DFT results

CuS (space group #38) was studied in r²SCAN, where its net moment equals 0.00 μB per atom.
Within r²SCAN, Rb₄V₂O₇ (space group #164) is found to have a volume of 19.6 Å³ per atom.
Within r²SCAN, TlBr3 (space group R-3m) is found to have an electronic permittivity of 6.53.
YBiO₂Br₂ (space group #160) was studied in r²SCAN, where its energy of formation equals -2.16 eV per atom.